reduced-density amorphous InGaZnO4 (ρ = 5.24 g cm⁻³), Zn atom (neighbours O at 1.96, 1.98 and 1.98 Å; nearest metal Zn at 2.94 Å; 1.77 Å from the defect) at an O vacancy (charge +1; the missing O was bonded to 2 Ga and 1 Zn; nearest metals Zn at 1.8 Å, Ga at 1.8 Å, Ga at 2.8 Å, Ga at 3.7 Å and In at 3.9 Å)
functional: LAK on r2SCAN geometries
remark: a learned potential made the glass; this form is never the stable one in HSE06
integrated s spin density within the atom's PAW sphere: 0.018 electrons
on-site p spin magnetisation within the PAW radius: 0.021 electrons
on-site d spin population (PAW sphere): 0.014 electrons

β-Si3N4(0001) with 6.0 OH and 6.0 NH per nm², carrying the product of O-H* + MoO2Br2 → O-MoO2Br* + HBr, H2 adsorbed, 1.50 nm² cell, gas at 10 Pa
functional: transition-state theory on HSE06-D3(BJ)//r2SCAN+rVV10
remark: not checked against measurements; the reference surface relaxed to a lower form; the slab has a lower form
log10(equilibrium coverage) of the molecularly adsorbed species at 250 °C, as a fraction of sites and with reactions neglected: -7.9